{"compound": "pristine Cu(111)", "system": "reaction Hf(NMe2)4 → C8H23HfN4* + H* (by C-H scission; Hf(NMe2)4 = tetrakis(dimethylamido)hafnium) at a full inhibitor layer of acetic acid (bound by AcOH → C2H3O2* + ½ H2; 6.7 per nm²), less one molecule per cell,, A = 1.48 nm², P = 10 Pa", "method": "transition-state theory on rev-vdW-DF2//r2SCAN+rVV10", "remark": "not checked against measurements; a product has no bond to the surface, and might desorb; assumes that the H is carried off; with estimated vibrations", "log10(r_net / s⁻¹) per site at 150 °C, competing reactions neglected": -12.6, "log10(r_net / s⁻¹) per site at 250 °C, competing reactions neglected": -11.3, "log10(r_net / s⁻¹) per site at 350 °C, competing reactions neglected": -10.3}
{"compound": "NH2/NH-terminated amorphous Si3N4 (4.3 NH2/nm², 4.3 NH/nm²)", "system": "reaction [C2F3O2]* + MoO2Cl2 → Cl* + [C2F3O2]MoO2Cl at a full inhibitor layer of CF3COOH (bound by CF3COOH + NH2* → C2O2F3* + NH3; 3.4 per nm²), in-plane cell area 1.16 nm²", "method": "ωB97M-V//r2SCAN+rVV10", "remark": "not checked against measurements; its edge-sharing tetrahedra may be unusually reactive; one patch of a glass that a learned potential made; the slab has a lower form", "apparent activation energy relative to the separated reactants [eV]": 1.24, "surface reaction barrier starting from the adsorbed state [eV]": 2.06, "adsorbed-product state energy with respect to the isolated reactants [eV]": 0.23, "ΔE_rxn (separated reactants → separated products) [eV]": 0.78}
{"compound": "Cu2O(100) with 5.6 bridging OH per nm² (a model of copper's native oxide)", "system": "reaction [C5H7O2]* + Ru(tmm)(CO)3 → [C5H7O2]Ru(tmm)(CO)2* + CO (Ru(tmm)(CO)3 = tricarbonyl(trimethylenemethane)ruthenium) at a full inhibitor layer of acetylacetone (enol) (bound by Hacac + OH* → C5H7O2* + H2O; 2.8 per nm²), 1.43 nm² cell", "method": "rev-vdW-DF2//r2SCAN+rVV10", "remark": "not checked against measurements; the separated products may be too high", "ΔE_rxn (separated reactants → separated products) [eV]": 1.26}
{"compound": "polar o-phase (Pca21) HfO2 (111) layer between two grounded Si-terminated NiSi2 (111) contacts", "system": "6 cation planes thick, fluorite-type NiSi2 strained to fit the film, abrupt single-domain model, polarization counted from cubic fluorite, at the interface that the polarization points away from", "method": "r2SCAN+rVV10", "remark": "not checked against measurements; the electrode is strained by up to 6.5%; the film reconstructed here", "interface distance d from the film's terminal cations to the electrode's first atomic layer [angstrom]": 2.60, "buckling Δz of the first electrode plane [angstrom]": 0.27, "net charge of the nearer electrode half by Bader partitioning, normalised to interface area [e/nm²]": 3.06, "mean QTAIM charge of the outermost O atoms in the film [e]": -1.39, "maximum protrusion of film oxygen beyond the film's outermost cations [angstrom]": 1.19}
{"compound": "TiSi2", "space_group": "Fddd", "system": "indium diffusing by the vacancy mechanism, occupying the Si lattice site, associated with a missing Si atom, lattice constants in the order c > b > a", "method": "PBEsol on r2SCAN geometries", "remark": "not checked against measurements; activation energies built on it missed their lab check", "in-plane migration barrier, (001) plane [eV]": 1.01, "upper-bound activation energy for migration in three dimensions [eV]": 1.14, "energy of the highest solute–vacancy exchange transition state above the lowest-energy solute–vacancy pair [eV]": 0.88}
{"compound": "InGaZnO4 in a low-density amorphous state at 5.53 g/cm³", "system": "In atom (neighbours O at 2.03, 2.08, 2.18 and 2.23 Å; H at 1.94 Å; nearest metal In at 3.06 Å; 1.94 Å from the defect) at an O vacancy holding one H (charge +1; as H on metal; the missing O was bonded to 4 In; nearest metals In at 2.2 Å, In at 2.3 Å, In at 2.5 Å, In at 2.5 Å and Ga at 3.5 Å)", "method": "HSE06 ΔSCF on r2SCAN geometries", "remark": "not checked against measurements; a learned potential made the glass; without the cell's charged background, about 0.2 eV higher per unit of positive charge", "In 3d chemical shift in binding energy, referenced to the average of all In sites in the defect-free film [eV]": 0.50}
{"compound": "amorphous gallium-zinc oxide (1:5 Ga:Zn)", "system": "Zn atom (neighbours O at 1.89, 1.95 and 1.99 Å; H at 1.66 Å; nearest metal Zn at 3.10 Å; 1.66 Å from the defect) at an O vacancy holding two H (charge 0; as two H on metals; the missing O was bonded to 4 Zn; nearest metals Zn at 1.7 Å, Zn at 1.8 Å, Zn at 2.8 Å, Zn at 2.9 Å and Zn at 3.7 Å)", "method": "DFT-r2SCAN", "remark": "such values missed their lab check; a learned potential made the glass", "⁶⁷Zn NMR quadrupolar coupling parameter C_Q [MHz]": 15.1, "ηQ": 0.86}
{"compound": "SiHFI⁺ formation from gas-phase SiH2FI (e⁻ + SiH2FI → SiHFI⁺ + H + 2e⁻)", "method": "r2SCAN-D4//ωB97X-D3(BJ)", "remark": "not checked against measurements", "0 K thermochemical limit for the reaction [eV]": 11.53}
{"compound": "Bi/Mo(110) (single adatom)", "method": "DFT-PBEsol", "remark": "the same calculation in r2SCAN+rVV10 missed its lab check on barriers", "adatom migration barrier for hopping in the most favourable direction [eV]": 0.501}
{"compound": "4H-SiC", "system": "substitutional rhenium on the silicon site (Re_Si), Si_h site, net magnetic moment 1 μB when the charge is 0 and 0 μB when it is -1", "method": "HISS", "offset ΔQ of the potential energy curve minima for charge states 0 and -1 [amu^½ Å]": 0.79, "maximum atomic displacement between charge states 0 and -1 [angstrom]": 0.07}
{"compound": "bare bixbyite In2O3(111)", "system": "surface In atom (bonded to 5 O, and to N of the adsorbate; 0.7 Å below the adsorbate-free surface's top heavy atom; one of 2 alike) beside the adsorbed product of the step SiMe3(NMe2) → SiMe3* + NMe2*, coverage 0.56 per nm²", "method": "PBEsol ΔSCF on r2SCAN+rVV10 geometries", "remark": "its lab check passed, but had no case like this; its calibration, in a metal, may not carry over; the product may have lower forms", "In 3d5/2 XPS peak position on a binding-energy scale zeroed at the adsorbate-free surface's vacuum level and calibrated with one measured line [eV]": 449.03}
{"compound": "an intermediate of the gas-phase ligand exchange Al(CH3)3 + AlH3 → AlH(CH3)2 + AlH2(CH3)", "system": "singlet, with both the old and the new bonds", "method": "PBE0-D3(BJ)//ωB97X-D3(BJ)", "remark": "not checked against measurements", "298 K enthalpy referenced to the isolated reactants [kJ mol⁻¹]": -127.7}
{"compound": "ZrOs", "space_group": "Pm-3m", "system": "r2SCAN structure", "method": "PBEsol + Boltzmann transport with a constant mean free path", "remark": "the same calculation in r2SCAN missed its lab check", "low-field ordinary Hall constant at 295 K (positive if hole-like) [×10⁻¹⁰ m³/C]": 3.00}
{"compound": "gas-phase reaction Se(iBu)Cl → SeCl + iBu", "method": "ωB97M-V//PBE0-D3(BJ)", "bond dissociation energy at 298 K (as an enthalpy) [kJ mol⁻¹]": 258.2, "Gibbs free energy of reaction at 298 K and 1 bar [kJ mol⁻¹]": 207, "Gibbs free energy of reaction at 500 K and 1 bar [kJ mol⁻¹]": 171, "Gibbs free energy of reaction at 700 K and 1 bar [kJ mol⁻¹]": 135}
{"compound": "CHCHCHCHCHC* → CHCHCCHCHC* + H* on Co(0001)", "method": "r2SCAN+rVV10//rev-vdW-DF2", "remark": "the same calculation in rev-vdW-DF2 missed its lab check; its magnetic state may differ from rev-vdW-DF2's", "barrier height from the adsorbed reactant to the transition state [eV]": 0.75}
{"compound": "wurtzite GaN alloyed with Gd at 16.7% of the cation sites", "system": "(0001) epitaxial film, biaxial strain of +3%, alloy modelled by one Ga40Gd8N48 SQS, spatially uniform P reversal passing through hexagonal BN-like layers", "method": "DFT (LDA)", "Ps = ΔP/2 along the c axis [μC/cm2]": 109.4}
{"compound": "oxygen interstitial (O_i) in a-In-Ga-Zn-O with In:Ga:Zn = 1:2:1", "system": "at a site where it rests at charge 0 as a peroxide ion, with O bonded to In at 2.11 Å, Zn at 2.11 Å, and O bonded to Ga at 1.85 Å, In at 2.32 Å", "method": "DD-PBE0", "remark": "a learned potential made the glass; not checked against measurements, and a related check on crystals missed; a single hole may be bound too weakly; one site in one model", "charge-state transition level (0/−) under the CBM [eV]": 1.50, "charge-state transition level (−/2−) under the CBM [eV]": 2.13, "acceptor ionization energy (0/−) [eV]": 2.44, "charge-state transition level (−/2−) referenced to the VBM [eV]": 1.80}
{"compound": "hydroxylated monoclinic HfO2(-111), with 2.3 terminal OH and 2.3 bridging OH per nm²", "system": "surface O atom (bonded to 3 Hf, and to Hf of the adsorbate; 1.3 Å below the adsorbate-free surface's top heavy atom) beside reacted Hf(NMe2)4 (split into C6H18HfN3 (on Hf and O) and C2H7N (with H from the slab, with no bond to the surface)), coverage 0.76 per nm²", "method": "PBEsol ΔSCF on r2SCAN+rVV10 geometries", "remark": "its lab check passed, but had no case like this; other products may be lower", "O 1s XPS peak position on a binding-energy scale zeroed at the adsorbate-free surface's vacuum level and calibrated with one measured line [eV]": 535.26, "oxygen 1s core-electron binding energy shift (ΔCEBE) from the same level in the substrate [eV]": -0.08}
{"compound": "production of OH⁻ plus GeF(OH) by dissociative attachment of a free electron to vapor-phase GeF(OH)2", "method": "PBE0-D3(BJ)//ωB97X-D3(BJ)", "remark": "not checked against measurements", "0 K thermochemical limit for the reaction [eV]": 0.41}
{"compound": "gaseous SnCl3(SMe)", "system": "name: trichloro(methanethiolato)tin", "method": "PBE0-D3(BJ)//ωB97X-D3(BJ)", "remark": "not checked against measurements", "vertical IP [eV]": 9.73, "adiabatic ionisation energy [eV]": 9.23, "vertical electron affinity [eV]": 0.98, "EA_ad [eV]": 2.16, "VDE of the anion [eV]": 3.39}
{"compound": "a stack of HfO2/nitrided SiO2 on Si(001)", "system": "interface 1, the upper (001) face of Si against SiO2", "method": "HISS", "remark": "one small model of the interface; the same calculation in HSE06 missed its lab check", "VBO (VBM of Si minus VBM of amorphous SiO2) [eV]": 4.27, "conduction band minimum of amorphous SiO2 relative to the Si conduction band minimum [eV]": 2.86}
{"compound": "aqueous conversion of [TaO(C6H4O2)(OH)2(H2O)]⁻ (distorted octahedral, singlet, ligand bound by 2 phenolic O) to [Ta(C6H4O2)(OH)4]⁻ (octahedral, singlet, ligand bound by 2 phenolic O)", "system": "balanced by liquid water; ligand, in any protonation state: catecholate", "method": "LC-ωPBE-D3(BJ)/SMD//B3LYP-D4 with no outer waters", "remark": "not checked against measurements", "ΔG⦵ at 25 °C [kJ mol⁻¹]": -4.1}
{"compound": "alpha-Al2O3", "space_group": "R-3c", "system": "interstitial Rh, net spin 1 μB at charge 0 and 0 μB at charge -1", "method": "DD-r2SCAN", "acceptor ionization energy (0/−) [eV]": 7.17, "charge-state transition level (0/−) under the CBM [eV]": 2.98}
{"compound": "gas-phase reaction CH3CCN(CH3)CH3 → CH3CCNCH3 + CH3", "method": "CCSD(T)//PBE0-D3(BJ)", "reaction enthalpy ΔrH at T = 298 K [kJ mol⁻¹]": 275.1}